With HSE06 hybrid DFT, we obtain for ZnSnO2 [Pbca] (wavelength: 589) a refractive index n at 589 nm from the HSE06 band structure of 2.20 and a birefringence at 589 nm from the HSE06 band structure of 0.012. With r2SCAN+rVV10, we obtain for the (120) surface of Al3SbTe3 [No. 25] (same orientation, cut at a different position) a surface energy γ of 0.56 J/m². Calculations on Nb6PtPb [No. 200] with r2SCAN meta-GGA yield a shear elastic modulus of 61 GPa and a Young's modulus (Y) of 164 GPa. Calculations on Zr2MoC3 [No. 164] with r2SCAN meta-GGA yield a mass per unit volume of 7.24 g cm⁻³, an atomisation energy per atom of 7.30 eV atom⁻¹ and a density of states at the Fermi energy of 0.242 per eV per atom. Calculations on Sr3MoO6 [No. 1] with r2SCAN meta-GGA yield a ΔE_f of -2.87 eV atom⁻¹. With r2SCAN meta-GGA, we obtain for SrMnVO5 [No. 55] a ΔE_f of -2.69 eV atom⁻¹. With r2SCAN meta-GGA, we obtain for YSi8O [No. 166] a mass per unit volume of 2.84 g cm⁻³, an energy above the convex hull of competing phases of 12 meV per atom and an atomisation energy per atom of 5.13 eV atom⁻¹. Calculations on Nd2Ti2O7 [P21] (temperature: 300) with r2SCAN+U yield a phonon thermal conductivity in the c direction at 300 K from the BTE with r2SCAN+U force constants of 2.05 W/mK. Calculations on Ti6CoIr [No. 200] with r2SCAN meta-GGA yield a ΔE_f of -0.33 eV atom⁻¹. Calculations on the (100) surface of Ag3CuSi2Te6 [P-1] with r2SCAN+rVV10 yield an ionization potential of 4.90 eV. With Meep, on r2SCAN, we obtain for Ru3OsGa4Al4 [No. 99] (remark: a lower bound) a WGP extinction ratio at 365 nm of 67.6 dB. With r2SCAN meta-GGA, we obtain for LuAlGeO5 [Pbam] a compression modulus of 202 GPa.